Computed values

HSE06 on r2SCAN geometries run on amorphous InGaZnO4 of low density (5.24 g/cm³), O atom (bonded to 2 In and 1 Ga at 1.83 to 2.13 Å) (the lower in coupling of 2 such), defect-free, quenched sample 1 (remark: such values missed their lab check; a learned potential made the glass) finished: quadrupole coupling C_Q of ¹⁷O = 4.48 MHz